Calculated properties

crystal, space group, case, theory, calculated width of the largest electronic gap close to EF [eV], calculated HOMO-LUMO energy gap ΔEHL [eV]
CdPb6S8Sn, P2/m, "point defect Vac_Pb^{×} (site 1 of 4), 32-site supercell", M06-2X, 2.939, 2.939
NaSSeY, R3m, "point defect I_Se, 1 of 7 replaced", DFT-HSE06, 2.900, 0.000